Simulation summary

Within r2SCAN+rVV10, Fm-3m NaCl(100) on I-42d ZnSnP2(110), fit 3 is found to have a work of separation of 0.326 J/m2, a shortest interfacial contact distance of 2.69 Å and an interfacial dipole shift of -1.26 eV. hexagonal ruthenium (10-10)/orthorhombic magnesium tetraboride (001) was studied in r2SCAN+rVV10 (remark: this method failed a lab check: work of separation), where its work of separation equals 5.72 J/m2. Within r2SCAN+rVV10, Fm-3m K2S(111) on R-3c LaAlO3(0001) is found to have a work of separation of 0.827 J/m2, a shortest interfacial contact distance of 2.70 Å and an interfacial dipole shift of -0.564 eV. 2L-As2S3 was studied in r2SCAN+rVV10 (remark: this method failed a lab check: work of separation), where its work of separation equals 0.264 J/m2. cubic iridium (111)/tetragonal dicobalt boride (101), coincidence cell 2 was studied in r2SCAN+rVV10, where its work of separation equals 5.16 J/m2, its shortest interfacial contact distance equals 2.11 Å and its ΔΦ (film relative to the substrate) equals 1.03 eV. Within r2SCAN+rVV10, P-62m Pd2Si(0001) on P63mc ZnO(0001)B, fit 2 (remark: this method failed a lab check: work of separation) is found to have a work of separation of 2.18 J/m2. Within r2SCAN+rVV10, trigonal magnesium chloride (0001)/antifluorite lithium oxide (111) is found to have a work of separation of 0.196 J/m2, a shortest interfacial contact distance of 2.80 Å and an interfacial dipole shift of -0.170 eV. Within r2SCAN+rVV10, Fm-3m CaF2(111) on F-43m BAs(111)A, fit 3 is found to have a work of separation of 0.501 J/m2, a shortest interfacial contact distance of 1.52 Å and an interfacial dipole shift of -1.14 eV. P42/mnm SnO2(110) on P42/mnm GeO2(100) was studied in r2SCAN+rVV10, where its work of separation equals 1.39 J/m2, its shortest interfacial contact distance equals 1.83 Å and its interfacial dipole shift equals -0.376 eV. Within r2SCAN+rVV10, indium monoselenide (0001) [P6_3/mmc]/orthorhombic SrGd2O4 (001) is found to have a work of separation of 0.383 J/m2, a shortest interfacial contact distance of 2.99 Å and an interfacial dipole shift of 0.179 eV. Within r2SCAN+rVV10, cubic tantalum nitride (100)/tetragonal Ba2OTe (001) (remark: this method failed a lab check: work of separation) is found to have a work of separation of 0.787 J/m2. cubic strontium fluoride (110)/cubic indium phosphide (110) was studied in r2SCAN+rVV10, where its work of separation equals 0.762 J/m2, its shortest interfacial contact distance equals 2.24 Å and its interfacial dipole shift equals -2.03 eV. fcc rhodium (110)/hexagonal hafnium (10-10), coincidence cell 3 was studied in r2SCAN+rVV10, where its work of separation equals 6.08 J/m2, its shortest interfacial contact distance equals 2.49 Å and its ΔΦ (film relative to the substrate) equals 0.591 eV. Within r2SCAN+rVV10, cubic BaNbO3 (100)/rock-salt magnesium oxide (100) (remark: this method failed a lab check: work of separation) is found to have a work of separation of 2.28 J/m2. cubic calcium oxide (100)/hexagonal zinc oxide (10-10) was studied in r2SCAN+rVV10, where its work of separation equals 1.28 J/m2, its shortest interfacial contact distance equals 2.02 Å and its interfacial dipole shift equals -1.86 eV. Within r2SCAN+rVV10, P-62m Pt2Ge(10-10) on F-43m ZnS(110) (remark: this method failed a lab check: work of separation) is found to have a work of separation of 1.12 J/m2.